crystal, space group, theory, result
InAl₄P₂As₃, Imm2, HSE06, calculated band gap 1.67 eV
potassium calcium hydride K₂CaH₄, I4/mmm, LDA, elastic constant C33 48.48 GPa; elastic constant C44 13.65 GPa; Poisson's ratio (Hill average) 0.220; longitudinal speed of sound in a polycrystal 5.301 km/s; transverse speed of sound in a polycrystal 3.178 km/s; elastic Debye temperature 399.2 K